First-principles data

Si(100)-(2×1), with one F on each dimer atom, etch step (*Si)2(*SiF)Si• + CHF3(g) → (*Si)2(*SiF)SiF + CHF2(g) (the dangling bond taking F from CHF3), 1.18 nm² cell
functional: r2SCAN+rVV10
remark: its electronic state is in doubt
Si-F separation at the saddle point (bond formed in the reaction): 1.81 Å
interatomic F-C distance in the activated complex (bond cleaved by the reaction): 1.75 Å
lower bound on the barrier's imaginary frequency along the reaction coordinate at the transition state: 628 cm⁻¹

α-cristobalite SiO2(101) with 4.9 Si-H per nm², etch step (*O)3SiH + HF(g) → (*O)3SiF + H2(g) (HF replacing H), 1.63 nm² cell
functional: r2SCAN+rVV10
Si-F distance at the transition state (a bond that the reaction forms): 1.98 Å
H-H distance at the transition state (a bond that the reaction forms): 0.96 Å
fluorine–hydrogen separation in the transition state for the bond that breaks: 1.20 Å
silicon–hydrogen separation in the transition state for the bond that breaks: 1.67 Å
lower limit for the imaginary reaction-coordinate frequency of the activated complex: 875 cm⁻¹

β-Si₃N₄(101̄0) with a mixed termination of 4.5 NH₂ nm⁻² and 4.5 NH nm⁻², etch step (*N)3Si(NH2) + HF(g) → (*N)3SiF + NH3(g) (HF replacing NH2), 1.32 nm² cell
functional: r2SCAN+rVV10
remark: the saddle covers only a later part of the step
Si-F distance at the transition state (a bond that the reaction forms): 2.22 Å
N-H distance at the transition state (a bond that the reaction forms): 1.01 Å
fluorine–hydrogen separation in the transition state for the bond that breaks: 1.92 Å
silicon–nitrogen separation in the transition state for the bond that breaks: 1.88 Å